Calculated properties

Within r²SCAN+rVV10, the reaction O-H* + Hf(NEtMe)4 → O-Hf(NEtMe)3* + HNEtMe (Hf(NEtMe)4 = tetrakis(ethylmethylamido)hafnium) on native oxide of Co metal (wurtzite CoO(0001) model, 5.7 bridging OH groups per nm²) (1.40 nm² cell) is found to have a H–N separation at the saddle point for the bond that forms of 1.57 Å, a Hf–O separation at the saddle point for the bond that forms of 2.19 Å, an O–H separation at the saddle point for the bond that breaks of 1.07 Å, a Hf–N separation at the saddle point for the bond that breaks of 2.25 Å, a lower bound for the imaginary normal-mode frequency of the first-order saddle point of 141 cm⁻¹ and a zero-point correction to the activation energy measured from the separated reactants of 0.03 eV.